Q: What does PBEsol+SOC give for Y₂LuFeO (#123) (P = 15 GPa)?
A: The electronic density of states near the Fermi level (within about 0.2 eV) is 1.067 states/eV per atom, the highest spin moment of any atom is 2.280 μ_B and the maximum absolute local orbital moment is 0.090 μ_B.

Q: What does HISS give for TiNbAgAl₅ (#123) (keeping the TiNbCuAl₅ lattice)?
A: The electronic density of states near the Fermi level (within about 0.2 eV) is 0.458 states/eV per atom.

Q: What does HSE give for BaIn₂Ga₂ (#139) (+3.6% biaxial (110) strain at constant perpendicular cell length)?
A: The electronic density of states near the Fermi level (within about 0.2 eV) is 0.233 states/eV per atom, the strain energy per atom is 20.20 meV/atom and the mean in-plane stress σ_∥ (positive = tensile) is 3.147 GPa.

Task: estimate the r²SCAN result for La₂AlSi₂ (#71) (keeping the La₂InSi₂ lattice).
Answer: electronic density of states near the Fermi level (within about 0.2 eV) 0.669 states/eV per atom, direction-averaged ω_p 3.362 eV and directionally averaged resistivity–mean free path product 18.82 10⁻¹⁶ Ω m²

Q: What does GGA-PBEsol give for titanium trialuminide (TiAl₃) (#194)?
A: The electronic density of states near the Fermi level (within about 0.2 eV) is 0.618 states/eV per atom.

Q: What does LDA give for PtZn3 (P-6m2)?
A: The electronic density of states near the Fermi level (within about 0.2 eV) is 0.371 states/eV per atom and the average Fermi velocity is 7.508 10⁵ m/s.

Task: estimate the revTPSS result for V₃Mo₂Pd (#123).
Answer: electronic density of states near the Fermi level (within about 0.2 eV) 1.077 states/eV per atom

Task: estimate the GGA-PBEsol result for MgAuPtAl (#216) (keeping the MgRhPtAl lattice).
Answer: electronic density of states near the Fermi level (within about 0.2 eV) 0.265 states/eV per atom, average Fermi velocity 11.92 10⁵ m/s, direction-averaged ω_p 8.487 eV and directionally averaged resistivity–mean free path product 8.292 10⁻¹⁶ Ω m²